Calculated properties

Within DFT (r2SCAN), the point defect Fe_Pt (site 3 of 3) in NbV4Pt5 intermetallic (No. 123) (20% Fe substitution) is found to have a density of states within about 0.4 eV of the Fermi energy of 0.856 states/eV per atom.
Within r²SCAN+SOC, Ti3Nb2 intermetallic (No. 139) is found to have a density of states within about 0.4 eV of the Fermi energy of 1.524 states/eV per atom.
Dy substituting for Y in Y6IrO12 (R-3) (1 in 12) was studied in DFT (r2SCAN), where its total magnetization of the cell equals 11 Bohr magnetons and its largest on-site spin moment equals 5.019 Bohr magnetons.
Within r²SCAN+rVV10, Cd substituting for Pd (next to 3 Ni and 9 Pd) in Pd5Ni (R32) (1 in 20) is found to have a density of states within about 0.4 eV of the Fermi energy of 1.134 states/eV per atom, a spin polarisation of the electronic states near the Fermi level of -37.97 %, a total magnetization of the cell of 8.994 Bohr magnetons and a largest on-site spin moment of 1.236 Bohr magnetons.
Ca2LaYGa4SiGe3 (No. 8) was studied in DFT (r2SCAN), where its E_form equals -0.7 eV per atom.
The point defect Br_Te in ordered ZrS0.5Se1.25Te0.25 (No. 156) (site fraction 1/4) was studied in rVV10, where its density of states within about 0.4 eV of the Fermi energy equals 0.272 states/eV per atom.
Within HISS, UBi2O6 (uranium bismuth oxide) (No. 164) is found to have a calculated energy gap of 3.5 eV.
The neutral point defect V_Fe (4-fold site) in ZrFe6P4 (zirconium iron phosphide) (No. 187) (33 atoms/cell) was studied in DFT (LDA), where its density of states within about 0.4 eV of the Fermi energy equals 0.820 states/eV per atom.
The (110) surface plane of Heusler ScPd2Sn (No. 225) (film thickness 4.6 Å) was studied in DFT-PBEsol, where its surface energy per unit area equals 1.3 J/m².
Within DFT-PBEsol, NbRuNiAl intermetallic (No. 216) is found to have a K0 of 217 GPa.
The point defect In_Te in TeO3 (No. 167) (site fraction 1/8) was studied in MS-B86bl, where its substitution energy equals 3.8 eV.
A neutral C interstitial in Mo7Ag (P4/mmm) (32-atom cell) was studied in HSE12s, where its density of states within about 0.4 eV of the Fermi energy equals 0.615 states/eV per atom.
Within PBEsol+DMFT, the point defect Ni_Pt in FePtSb6 (iron platinum antimonide) (No. 12) (site fraction 1/4) is found to have a max. long-lived d moment (PM state) of 0.087 Bohr magnetons and a maximum short-time (τ = 0) d-shell moment of 1.600 Bohr magnetons.
Within hybrid DFT (HSE06), the neutral point defect V_Se (site 3 of 4) in ZrPtSe2Te2 (No. 156) (relative to the pure elements, supercell of 36 atoms) (remark: doubtful: it includes the strain energy of another functional's geometry) is found to have a formation enthalpy of 3.4 eV.
Within GFN1-xTB (tight binding), the neutral point defect V_Ge (site 1 of 2) in Si4CGe3 (No. 115) (64 atoms/cell) is found to have a density of states within about 0.4 eV of the Fermi energy of 0.090 states/eV per atom.
The point defect Nb_Rh in CsCl-type RhIn (site fraction 1/16) was studied in DFT (r2SCAN), where its density of states within about 0.4 eV of the Fermi energy equals 0.482 states/eV per atom.
The point defect Bi_Mo (site 2 of 3) in Mo3S5Se (No. 156) (site fraction 1/12) was studied in TASK, where its calculated maximum bandgap in the neighbourhood of the Fermi energy equals 0.253 eV and its calculated HOMO-LUMO gap equals 0.000 eV.
The (110) surface plane of MgHfZrPd intermetallic (No. 99) (film thickness 6.9 Å) was studied in DFT-PBEsol, where its density of states within about 0.2 eV of the Fermi energy equals 0.999 states/eV per atom.
Within optB88-vdW, Mg4RuRhIrAu (No. 10) is found to have a density of states within about 0.4 eV of the Fermi energy of 0.720 states/eV per atom.
A neutral P vacancy (5-fold site) in La3Cu4P4 (Immm) (33-atom cell) was studied in r²SCAN+SOC, where its density of states within about 0.4 eV of the Fermi energy equals 0.404 states/eV per atom.
A neutral Ga vacancy (site 2 of 2) in Ga6AlAs7 (R3) (42-atom cell) was studied in DFT-PBEsol, where its calculated HOMO-LUMO gap equals 0.000 eV.
A nanosheet of TiSnPtS6 (titanium tin platinum sulfide) (No. 8) (2-layer stack) was studied in optB86b-vdW, where its electron affinity χ equals 5.4 eV.
Within DFT-PBEsol, the point defect La_Sr (3-fold site) in Sr5Pd2In intermetallic (No. 69) (site fraction 1/20) is found to have a density of states within about 0.4 eV of the Fermi energy of 0.609 states/eV per atom.
Within DFT (r2SCAN), the point defect In_Ge (site 4 of 4) in Sn5Ge7 (tin germanide) (No. 115) (site fraction 1/14) is found to have a density of states within about 0.4 eV of the Fermi energy of 0.135 states/eV per atom.
Within DFT (r2SCAN), LaCo3Rh2 (Cmmm) is found to have a density of states within about 0.4 eV of the Fermi energy of 1.071 states/eV per atom, a spin polarisation of the electronic states near the Fermi level of -62.03 % and a largest on-site spin moment of 1.923 Bohr magnetons.
ordered ZnAs1.25P0.75 (No. 1) was studied in DFT (r2SCAN), where its hole eff. mass (directional harmonic avg.) equals 0.651 m0, its median of the energy distribution of optical transitions equals 4.343 eV and its energy relative to the composition-weighted average of ZnP2 and ZnAs2 in their Pna21 forms equals 18.61 meV atom⁻¹.
ordered In0.2Al0.8P0.8Sb0.2 (No. 160) was studied in DFT (r2SCAN), where its calculated maximum bandgap in the neighbourhood of the Fermi energy equals 0.592 eV and its calculated HOMO-LUMO gap equals 0.592 eV.
Within hybrid DFT (HSE06), the (010) surface plane of Sc6SeS5 (No. 12) (film thickness 11.0 Å) is found to have a work function Φ of 2.6 eV.
Within hybrid DFT (HSE06), Se substituting for P in KMoPO5Cl (P4/nmm) (1 in 4) (remark: doubtful: the result may have an error that comes from the set-up or the analysis) is found to have a largest on-site spin moment of 0.495 Bohr magnetons.
Within DFT (LDA), the neutral point defect V_Pt (site 3 of 4) in ordered PtGe0.5Si0.5 (No. 26) (32 atoms/cell) is found to have a density of states within about 0.4 eV of the Fermi energy of 0.278 states/eV per atom.
Within hybrid DFT (HSE06), the neutral point defect V_S in ordered Rb2S0.5Se0.5 (No. 123) (48 atoms/cell) is found to have a calculated HOMO-LUMO gap of 0.847 eV.
The point defect Mo_Ta in TaIr2Cu intermetallic (No. 123) (site fraction 1/8) was studied in DFT (r2SCAN), where its density of states within about 0.4 eV of the Fermi energy equals 0.385 states/eV per atom.